DFT (r2SCAN) predicts that ThFeB [I41md] has a computed band gap of 0.00 eV.
r2SCAN+D4 gives AlSe4S2Br3 [P-1] a computed band gap of 2.03 eV.
r2SCAN+rVV10 predicts that BaSnS2 [P21/c] has a computed band gap of 2.21 eV. As measured, it has a band gap of 2.4 eV (monoclinic).
DFT (PBE) gives Ni$_4$Ga$_3$Ge [R3, No. 146] a computed band gap of 0.00 eV.
hybrid DFT (HSE06) predicts that Cr$_2$V$_3$Se$_6$ [R3, No. 146] has a computed band gap of 1.02 eV.
r2SCAN+D4 gives α-ZrNI [Pmmn, No. 59] a computed band gap of 1.67 eV.
hybrid DFT (HSE06) predicts that Na$_2$Li$_3$B$_5$O$_{10}$ [I$\bar{4}$, No. 82] has a computed band gap of 9.12 eV.
DFT (r2SCAN) gives Ti12O7 [P312] a computed band gap of 0.00 eV.
DFT (r2SCAN) gives SrFe2PdO5 [P4/mbm] a computed band gap of 0.77 eV.
hybrid DFT (HSE06) predicts that Dy$_2$O$_2$Te [I4/mmm, No. 139] (remark: 4f levels left out) has a computed band gap of 1.70 eV.
hybrid DFT (HSE06) gives Te$_2$Se [P1, No. 1] a computed band gap of 0.31 eV.
r2SCANh gives LiTlO$_2$ [I4$_1$/amd, No. 141] a computed band gap of 1.19 eV.